First-principles data

| Compound | Space group | Case | Theory | Remark | Result |
|---|---|---|---|---|---|
| hexagonal NiRu7 | P-6m2, No. 187 | - | RPA@PBEsol | doubtful: it includes the strain energy of another functional's geometry | energy of mixing from Ru and Ni in the P63/mmc structure 61.44 meV/atom |
| trigonal Hf2TiSSe5 | P3m1, No. 156 | Br incorporated on the S sublattice, 1 in 4 | rev-vdW-DF2 | - | computed gap between filled and empty levels 0.000 eV |